DFT results

According to MACE-MPA-0 (machine-learned potential), Si$_6$Ta$_2$V [C222] has a Voigt–Reuss–Hill shear modulus of 156.7 GPa and a VRH Young's modulus of 382.0 GPa.
According to GFN1-xTB (tight binding), N$_8$Si$_5$Zr [I$\bar{4}$] has an incompressibility of 194 GPa.
At the PET-OMat-S+D3(BJ) (machine-learned potential) level, ordered HgSe$_{0.8}$Te$_{0.2}$ [I$\bar{4}$m2] shows an incompressibility of 46 GPa.
According to MEAM (force field), Fe$_2$MnNi$_2$ [I4mm] (+1% [001] uniaxial strain) has an elastic strain energy of 0.401 meV/atom and a uniaxial stress (+ tensile, − compressive) of 1.141 GPa.
At the HSE06@PBE level, Mg3ZnO4 [Cmmm] (-1.6% uniaxial strain along [010]) shows a calculated E$_g$ of 5.02 eV.
According to DFT (PBE), a sheet of Br$_6$CdSn (remark: doubtful) has a hole effective mass m$_h$* harmonically averaged over directions of 2.189 m_0.
At the PBE+D3(BJ) level, SiO2 [P6222] (at 10 GPa) (remark: doubtful) shows a hole effective mass m$_h$* harmonically averaged over directions of 2.286 m_0.
At the PET-OMAD-S (machine-learned potential) level, ordered Ge$_{0.5}$Si$_{0.5}$O$_2$ [P6$_3$] (+3% strain along [0001], no Poisson relaxation) shows an elastic strain energy of 8.860 meV/atom and a uniaxial stress (+ tensile, − compressive) of 5.723 GPa.
At the r2SCAN meta-GGA level, Cd$_2$MgO$_4$Zn [Pmmm] (under 3 GPa pressure) shows a volume per atom of 11.4 A^3/atom.
At the PET-MAD-S 1.6 (machine-learned potential) level, ordered Nb$_{0.4}$Ta$_{0.6}$C [C2/m] shows a volume per atom of 11.2 A^3/atom.
At the r2SCAN meta-GGA level, CdCu$_2$Se$_4$Ti [I$\bar{4}$2m] shows an enthalpy of formation of -0.70 eV per atom.
According to r2SCAN meta-GGA, AlAs$_3$Ga$_2$ [P6$_3$mc] has an average electron effective mass of 0.08 m_0.
According to PET-OMat-S (machine-learned potential), FeMgO$_2$ [R$\bar{3}$m] (+0.8% (0001) biaxial strain) has a volume per atom of 10.2 A^3/atom.
At the DFT (PBEsol) level, Ag$_4$NiPdSn$_2$ [Pm] (-2% (001) biaxial strain) shows a maximum first-shell bond length around tin of 3.158 angstrom and a lattice strain Δd/d$_0$ of the (001) planes of 3.194 %.
At the vdW-DF-cx level, zinc metastannate (ZnSnO$_3$) [R32] shows an average electron effective mass of 0.19 m_0.
At the DFT (PBE) level, Al$_3$As$_2$O$_{12}$P [C2] (remark: doubtful) shows a hole effective mass m$_h$* harmonically averaged over directions of 8.196 m_0.